Calculated properties

## Li2Nb2O7Pb (space group I4/mmm)
B3LYP results
theoretical smallest direct gap: 3.977 eV

## SSn (space group P21/m)
r²SCAN+rVV10 results
electron effective mass: 0.21 m_e
experiment: SSn (Pnma): electron mass = 0.45 m_e (density-of-states, approximate)

## cinnabar-type HgSe, on the lattice of HgS
r²SCAN+D3(BJ) results
remark: doubtful
hole conductivity effective mass (directional harmonic mean): 0.752 m_e
experiment: unstrained HgSe (zinc blende, F-43m): hole mass = 0.78 m_e (single value)

## CuN2P (space group I-42d)
mBJ results
remark: doubtful
hole conductivity effective mass (directional harmonic mean): 3.123 m_e

## TeTl2 (space group P-3m1), +4.5% biaxial strain in the (0001) plane
DFT-r2SCAN results
remark: doubtful: two programs disagree under PBEsol
strain energy Es: 12.58 meV/atom

## Cr2GaNaO8 (space group C2/m)
DFT-PBEsol results
volume per atom: 13.3 A^3/atom

## Ac2AlCrO6 (space group P4/mmm)
DFT-r2SCAN results
remark: not the ground state
volume per atom: 11.9 A^3/atom

## LiSr2RuO6 (space group I4/m)
DFT-r2SCAN results
unit-cell edge length a: 5.479 Å
lattice parameter c: 7.929 Å
density ρ: 5.292 g/cc
mean distance to the closest neighbouring atom: 2.037 Å